Simulation summary

TeSe (No. 186) by PET-OMAD-S (machine-learned potential) => ΔE relative to P1 413.1 meV per atom